compound	space group	system	functional	remark	result
trigonal W$_2$Mo	No. 164	(0001) plane strained biaxially by -0.75%	PBEsol	-	density of states within about 0.2 eV of the Fermi energy 0.494 states/eV per atom; average band velocity magnitude at E$_F$ 8.039 10⁵ m/s; strain energy 3.121 meV per atom; average in-plane stress (tensile positive) -4.086 GPa
trigonal CoRuCu	No. 156	-	SCAN	-	density of states within about 0.2 eV of the Fermi energy 0.786 states/eV per atom; electron spin polarization in an energy window around E$_F$ 2.82 %; max. atomic spin moment m$_s$ 1.888 μB
monoclinic CoV$_2$Se$_4$	No. 12	uniaxially strained by +1% along [100]	LDA	-	density of states within about 0.2 eV of the Fermi energy 0.768 states/eV per atom; strain energy 0.919 meV per atom; uniaxial normal stress (compression negative) 1.758 GPa
orthorhombic LiLaVAs$_2$	No. 47	ε$_{biax}$ = +3.6% in the (100) plane, all other strains zero	LDA	-	total magnetic moment per atom 0.39 μB/atom
tetragonal CsSnI$_3$	-	-	PBEsol	-	hole eff. mass (directional harmonic avg.) 0.086 m0
rhombohedral CdZnAsI	No. 160	-	r2SCAN	doubtful: the gap is so narrow that the bands may be crossed or inverted	calculated E$_g$^dir 0.120 eV
rhombohedral ordered SnS$_{0.5}$Se$_{0.5}$	No. 166	ε$_{biax}$ = -1.5% in the (11$\bar{2}$0) plane, all other strains zero	LAK	-	strain energy 4.446 meV per atom; average in-plane stress (tensile positive) -1.764 GPa
monoclinic ordered Ge$_{0.5}$Si$_{2.5}$N$_4$	No. 6	ε$_{biax}$ = +3% in the (001) plane, all other strains zero	PBEsol	-	m$_e$* 0.43 m0